DFT results

Task: estimate the HSEsol result for cadmium nitride (Cd₃N₂) (space group C2/m).
Answer: calculated band gap 0.00 eV

Q: What does HSE06 give for Na₂CaHfTe₄ (sodium calcium hafnium telluride) (space group P2/m) (at p = 2 GPa)?
A: The calculated band gap is 0.77 eV.